WC predicts that vanadium at the Sn position in SnHgAg$_2$Se$_4$ in Pmn2$_1$ (sublattice concentration 1/4) has a net spin moment of the cell of 0.926 μB and a largest spin moment on one atom of 1.145 μB.